Calculated properties

Li2 Mn1 O5 Sc2 (#12) was studied in r2SCAN+U, where its atomic volume equals 10.2 Å3/atom.